Computed values

As3Ga2AlN6 [No. 8] by SevenNet-l3i5+D3(BJ) (machine-learned potential) (remark: without LO-TO splitting) → highest zone-center phonon 824 cm-1